CaAuInGa [C2/m, #12] by BEEF-vdW -> density of states within about 0.2 eV of the Fermi level 0.317 states/eV per atom
TaSeTe [P3m1, #156] by r2SCAN+D3(BJ) -> density of states within about 0.2 eV of the Fermi level 0.598 states/eV per atom, mean Fermi velocity 4.808 10⁵ m/s
Pt2Sn5, (10-11) thin film, thickness ~8 Å, Ga replacing the outermost Sn atoms by PBEsol -> density of states within about 0.2 eV of the Fermi level 0.530 states/eV per atom
Nb2IrPd [P4/mmm, #123], (110) slab, slab thickness = 7.9 Å by r2SCAN+rVV10 -> density of states within about 0.2 eV of the Fermi level 0.818 states/eV per atom